{"formula": "non-crystalline In-Zn oxide of metal composition In:Zn = 1:5", "case": "Zn atom (bonded to 4 O; 2.63 Å from the defect) at an O vacancy with one H 3.5 Å away (charge -1; as H on metal; the missing O was bonded to 1 In and 3 Zn; the metals nearest to the vacant site are In at 1.6 Å, Zn at 1.9 Å, Zn at 2.6 Å, Zn at 2.6 Å and Zn at 3.0 Å)", "xc": "DFT-r2SCAN", "remark": "such values missed their lab check; a learned potential made the glass; metals trap two of the electrons, and in HSE06 such forms are almost never as stable as charge +1; includes a lasting rearrangement of the glass", "⁶⁷Zn quadrupole coupling C_Q (eQV_zz/h) [MHz]": 23.5, "asymmetry η_Q of the quadrupole coupling tensor": 0.42}
{"formula": "non-crystalline Ga-Zn oxide of metal composition Ga:Zn = 1:2", "case": "Zn atom (bonded to 4 O; 3.89 Å from the defect) at an O vacancy (charge +2; the missing O was bonded to 1 Ga and 2 Zn; nearest metals Zn at 2.1 Å, Zn at 2.1 Å, Ga at 2.5 Å, Zn at 2.9 Å and Zn at 3.3 Å)", "xc": "DFT-r2SCAN", "remark": "such values missed their lab check; a learned potential made the glass; includes a lasting rearrangement of the glass", "⁶⁷Zn quadrupole coupling C_Q (eQV_zz/h) [MHz]": -25.9, "asymmetry η_Q of the quadrupole coupling tensor": 0.60}
{"formula": "non-crystalline Ga-Zn oxide of metal composition Ga:Zn = 1:5", "case": "Zn atom (bonded to 4 O; 2.48 Å from the defect) at an O vacancy holding two H (charge +2; as one H on metal and a hydroxyl; the missing O was bonded to 1 Ga and 3 Zn; nearest metals Ga at 1.8 Å, Zn at 1.9 Å, Zn at 2.5 Å, Ga at 3.2 Å and Zn at 3.2 Å)", "xc": "LAK on r²SCAN geometries", "remark": "such values missed their lab check; a learned potential made the glass", "⁶⁷Zn quadrupole coupling C_Q (eQV_zz/h) [MHz]": -26.6}
{"formula": "amorphous In-Zn oxide (In:Zn = 1:2)", "case": "Zn atom (bonded to 3 O; to 4 O without the defect; 2.49 Å from the defect) at an O vacancy holding one H (charge +1; as H on metal; the missing O was bonded to 5 Zn; nearest metals Zn at 1.9 Å, Zn at 2.0 Å, Zn at 2.1 Å, Zn at 2.4 Å and Zn at 2.5 Å)", "xc": "LAK on r²SCAN geometries", "remark": "such values missed their lab check; a learned potential made the glass", "⁶⁷Zn quadrupole coupling C_Q (eQV_zz/h) [MHz]": 54.8}